Computed values

| Crystal | Space group | Case | Functional | Remark | Result |
|---|---|---|---|---|---|
| ThNi | Pnma | (101) surface | DFT-r2SCAN | on (101), N next to Th, H to Ni and Th | energy barrier for NH3 dissociation from the molecularly adsorbed state (r²SCAN) 0.63 eV; r2SCAN energy of NH3 fragments coadsorbed on neighboring sites -2.24 eV; DFT-r2SCAN transition-state energy for bond cleavage in NH3 -0.219 eV |
| Mn12P7Th2 | P-6 | (10-10) surface | DFT-r2SCAN | on the Mn2P side of (10−10), next to Mn | energy barrier for NH3 dissociation from the molecularly adsorbed state (r²SCAN) 0.66 eV; r2SCAN energy of NH3 fragments coadsorbed on neighboring sites -2.26 eV; DFT-r2SCAN transition-state energy for bond cleavage in NH3 -0.352 eV |
| Ga3ZnZr2 | Cm | (3 1 -1) surface | DFT-r2SCAN | on the Ga side of (31−1), N next to Zr, H to Ga and Zr | energy barrier for NH3 dissociation from the molecularly adsorbed state (r²SCAN) 1.05 eV; r2SCAN energy of NH3 fragments coadsorbed on neighboring sites -1.51 eV; DFT-r2SCAN transition-state energy for bond cleavage in NH3 -0.156 eV |
| Sc4AsS3 | I4/mmm | (100) surface | DFT-r2SCAN | on (100), N next to Sc, H to As and Sc | energy barrier for NH3 dissociation from the molecularly adsorbed state (r²SCAN) 1.70 eV; r²SCAN barrier height Eb for dissociative chemisorption of gaseous NH3 0.80 eV; DFT-r2SCAN transition-state energy for bond cleavage in NH3 0.796 eV |